Computed values

Compound & Symmetry & Theory & Result \\
\hline
Ca2MnGa3 & P6_3/mmc, No. 194 & r²SCAN+SOC & magnetic anisotropy constant 0.11 MJ/m³; magnetic anisotropy energy 0.083 meV per magnetic atom \\
SrZnPdF6 & P312, No. 149 & r²SCAN & net moment 0.2 μB/atom \\
BiCl2F & Immm & r²SCAN+rVV10 shifted to the HSE06 gap & onset of direct absorption at 1 per μm 4.07 eV; calculated onset above band gap 0.41 eV; onset of direct absorption at 10 per μm 4.32 eV; direct absorption at 589 nm 0.00 per μm; efficiency of an ideal solar cell 0.5 μm thick by direct absorption 0.0 % \\
CaMo(BO3)2 & C2/c & r²SCAN+U & mean electron mass 11.00 m_e \\
C18H8CuF4N2O4 & P-1 & r²SCAN+rVV10 & site moments (Cu) 0.66 μB \\
OsF7 & P-1 & r²SCAN+rVV10 & energy of formation -1.7 eV/atom \\
BaPd2SnSb & P2_1/m, No. 11 & r²SCAN & reflectance (450 nm) 25 %; reflectance (550 nm) 56 %; reflectance (633 nm) 64 %; reflectance (650 nm) 64 % \\
V2MoAu & P4/nmm, No. 129 & r²SCAN & permittivity at 633 nm (ε1) -9.1; permittivity at 633 nm (ε2) 37 \\
HfCo5P2 & Immm, No. 71 & r²SCAN & calculated band gap with spin-orbit coupling 0.00 eV \\
CrRh12Pt3 & P4/mmm, No. 123 & r²SCAN & spin polarisation at Fermi level 3 % \\
Cr3P & Pm-3n, No. 223 & r²SCAN & field gradient Vzz (Cr) -2.07 ×10²¹ V/m²; field gradient's asymmetry (Cr) 0.00; quadrupole coupling size (Cr) 7.50 MHz; highest NQR line (Cr) 3.75 MHz; field gradient Vzz (P) 0.01 ×10²¹ V/m² \\
Rb2Na2PuSe4 & C2/m, No. 12 & r²SCAN+rVV10 & mean electron mass 17.00 m_e \\
Cs2NiMnS4 & Fddd, No. 70 & r²SCAN+rVV10 & volume 28 Å³/atom \\
Sn4SbSe3 & I4/mmm, No. 139 & r²SCAN+rVV10 & colour CIELAB (L*) 84; colour CIELAB (a*) -1; colour CIELAB (b*) -3; colour CIELAB (C*) 3 \\
Mg4AuSn3 & P4/mmm, No. 123 & r²SCAN & mean Bader charge (Mg) 1.51 e; mean Bader charge (Au) -2.03 e; mean Bader charge (Sn) -1.34 e \\
Hf6Ru7Ga16 & Fm-3m, No. 225 & r²SCAN & states at Fermi level with spin-orbit coupling 0.42 per eV per atom \\